Calculated properties

1. GaInRb2F6 [R-3]: HSE calculated direct band gap 4.91 eV, calculated band gap including spin-orbit coupling 4.57 eV
2. PdLaSb [P6_3mc]: r2SCAN+rVV10 percentage of solar radiation absorbed by an opaque slab 51 %, daylight transmission at 10 nm thickness 30 %, hyperbolic spectral bandwidth Δ(ħω) 0.00 eV, average interband ε₂ between 800 and 2500 nm 9.9
3. Co2Na5O5 [C2/c]: HSE maximum magnitude of the atomic-sphere moment μ(Co) 2.80 μB, maximum magnitude of the atomic-sphere moment μ(O) 0.30 μB
4. CoGd2SiI2 [P3m1]: r2SCAN+rVV10 volume per atom 27 Å3/atom
5. Ga2Pd9Nb [P4/mmm]: r²SCAN g(EF) 0.38 per eV per atom
6. CuRhCaSi2 [I-4m2]: r²SCAN bare Drude plasma energy 5.10 eV, lowest plasmon energy 16.21 eV, plasmonic figure of merit −ε′/ε″ at 633 nm 1.0, percentage of solar radiation absorbed by an opaque slab 36 %, daylight transmission at 10 nm thickness 49 %, hyperbolic spectral bandwidth Δ(ħω) 0.00 eV
7. La(H2PO2)3·H2O [P-1]: HSE calculated energy gap 6.9 eV
8. Rh2Sc4Y [P2_1/m]: r²SCAN g(EF) 0.99 per eV per atom
9. YB3O6 [Ibam]: r²SCAN stiffness coefficient c44 113 GPa, stiffness coefficient c55 36.5 GPa, stiffness coefficient c66 31.3 GPa
10. PuNa2O3 [C2/c]: r²SCAN E_hull 0.0 meV atom⁻¹, cohesive energy 4.92 eV atom⁻¹, calculated density 6.69 g/cm^3, formation enthalpy with spin-orbit coupling -2.621 eV atom⁻¹
11. SnPdTe4 [P2/m]: r2SCAN+rVV10 incompressibility 55 GPa
12. Sr2IF3 [C2/m]: HSE calculated direct band gap 5.29 eV, calculated band gap including spin-orbit coupling 4.96 eV, calculated spin-orbit-corrected direct band-gap energy 4.96 eV